- LuTiSn [P4/nmm]: HISS electronic DOS in a window of about ±0.2 eV centered on the Fermi energy 0.663 states/eV per atom
- Y3IrNi2Al3 [P-62m], lattice fixed to that of Y3IrPd2Al3: HSE06 hybrid DFT electronic DOS in a window of about ±0.2 eV centered on the Fermi energy 0.584 states/eV per atom
- Mg2Pd2Al [Immm], under uniaxial strain of +1.5% in the [001] direction, other dimensions fixed: DFT-LDA electronic DOS in a window of about ±0.2 eV centered on the Fermi energy 0.367 states/eV per atom, E_strained − E_unstrained 1.299 meV atom⁻¹, σ (uniaxial, tension positive) 1.691 GPa
- Ba3Cu2O5 [Immm]: HSE06 hybrid DFT electronic DOS in a window of about ±0.2 eV centered on the Fermi energy 0.144 states/eV per atom
- Cs2CuPbF6 [Fm-3m], lattice fixed to that of Cs2AgPbF6: LAK electronic DOS in a window of about ±0.2 eV centered on the Fermi energy 0.424 states/eV per atom, spin polarisation near the Fermi level -100 %, largest on-site spin moment 0.762 μ_B
- Ru2Al3 [I4/mmm]: DFT-LDA electronic DOS in a window of about ±0.2 eV centered on the Fermi energy 0.270 states/eV per atom
- Y3ZrN4 [Cmmm]: r2SCAN+rVV10 electronic DOS in a window of about ±0.2 eV centered on the Fermi energy 0.142 states/eV per atom
- MnCuAl2 [P4/mmm]: r2SCAN meta-GGA electronic DOS in a window of about ±0.2 eV centered on the Fermi energy 0.360 states/eV per atom, mean magnitude of the group velocity on the Fermi surface 6.339 10⁵ m/s, spin polarisation near the Fermi level -26.66 %, largest on-site spin moment 3.118 μ_B